Computed values

Task: estimate the an optimally tuned hybrid (PBE-based) result for MgBe2Te3 in Cc.
Answer: tuned short-range Fock exchange fraction α 41.3 % and mean-square spread of the Wannier orbital chosen for optimal tuning 2.82 Å²

Task: estimate the HSE06 with spin-orbit coupling where it matters, averaged at 300 K, over all directions result for AgGa2AsSe2 in I-4m2.
Answer: average hole effective mass (HSE06) 0.41 m₀

Task: estimate the r2SCAN result for Zn2NCl in Pna21.
Answer: cell volume per atom 17 Å3/atom

Q: What does r2SCAN give for interstitial Cl in Nb5N6 in P63/mcm?
A: The binding energy of a single interstitial Cl atom is -4.93 eV, the ΔV_rel(Cl_i) is 16.1 Å^3 and the net cell magnetic moment change ΔM for one added Cl atom is 0.00 μB.

Q: What does r2SCAN give for Au7Ga2 in P-62m?
A: The total magnetic moment per atom is 0.0 μB/atom.

Task: estimate the r2SCAN+rVV10 result for Sc2ZrO in Cmmm.
Answer: shear modulus 60 GPa and elastic modulus (E) 151 GPa

Task: estimate the HSE06 result for Sr2Al2SiO7 in Cmm2.
Answer: computed smallest direct gap 5.98 eV
In the lab, Sr2Al2SiO7 (tetragonal, P-421m) shows an optical gap of 5.72 eV (powder, host absorption edge, undoped, diffuse reflectance).

Task: estimate the r2SCAN result for CoGaAl in Pmmm.
Answer: spin polarization P of the electric current (P < 0 for minority spin) 5 %, minimum directional plasma frequency 4.81 eV, maximum plasma frequency over all directions 6.40 eV, resistivity–mean free path product 10.3 10⁻¹⁶ Ω m², resistivity–mean free path product along the most favorable axis 8.6 10⁻¹⁶ Ω m² and resistivity times electron mean free path along the axis where the product is largest 16.2 10⁻¹⁶ Ω m²

Task: estimate the r2SCAN result for the (110) Y12Al3O5 surface in Ia-3d (remark: on (110), with the saddle 0.11 eV below the gas).
Answer: kinetic barrier to dissociative adsorption of H2 gas with the r2SCAN meta-GGA 0 eV

Task: estimate the r2SCAN+rVV10 result for Pd32B in Pm-3m (ISPIN = 1).
Answer: formation energy from the elements 0.0 eV atom⁻¹

Task: estimate the r2SCAN result for MnCoGa in P3m1 (remark: the magnetic order is undecided).
Answer: total magnetic moment per atom 0.4 μB/atom

Q: What does r2SCAN give for La12Ni23Rh36Ga in P-6m2?
A: The shear modulus is 72 GPa and the elastic modulus (E) is 190 GPa.